At the r2SCAN+rVV10 level, RbLaSe2 [P63/mmc] shows an avg. Bader charge (Rb) of 0.79 e, an avg. Bader charge (La) of 1.86 e and an avg. Bader charge (Se) of -1.33 e.
At the DFT (r2SCAN) level, Cs₂ReClF₆ [C2/m, no. 12] shows an avg. Bader charge (Cs) of 0.92 e, an avg. Bader charge (Re) of 2.91 e, an avg. Bader charge (Cl) of -0.85 e and an avg. Bader charge (F) of -0.65 e.
According to DFT (r2SCAN), Cr₃CoP₄ (chromium cobalt phosphide) [Pm, no. 6] has an avg. Bader charge (Cr) of 0.98 e, an avg. Bader charge (Co) of 0.29 e and an avg. Bader charge (P) of -0.81 e.
According to DFT (r2SCAN), the Hf-Mn-Pt compound HfMnPt₆ [P4/mmm, no. 123] has an avg. Bader charge (Hf) of 2.00 e, an avg. Bader charge (Mn) of 1.11 e and an avg. Bader charge (Pt) of -0.52 e.